DFT results

With r2SCAN+rVV10, we obtain for Zr2Al3C4 [#194] a net magnetic moment μ of 0.0 Bohr magnetons per atom.

With r2SCAN, we obtain for the (210) surface of La2ZnO4 [Pnma] a surface energy of 0.7 J/m².

With HSE06, we obtain for Ca4Sb2S [#122] a computed VBM–CBM gap of 1.8 eV.

Calculations on BaPd2Al3 [Cmcm] with r2SCAN+rVV10 yield a bulk modulus of 91 GPa.